When K2InBiI4Br2 (#1) is calculated with HSE06, the avg. distance from I to its 4 NNs is 3.432 Å.
We ran HSE06 on K2Ca2IBr5 (#1) and found that its avg. distance from I to its 4 NNs is 3.319 Å.